Mg/Ru(10-10) (single adatom) / transition-state theory on r²SCAN+rVV10 with PBEsol's prefactor (remark: this method missed its lab check on barriers; the slab's magnetism may be an artefact) / rate per path of hopping in the easiest direction (25 °C): 1.7e+10 s⁻¹ / rate per path of hopping in the easiest direction (100 °C): 5.2e+10 s⁻¹ / rate per path of hopping in the easiest direction (250 °C): 1.9e+11 s⁻¹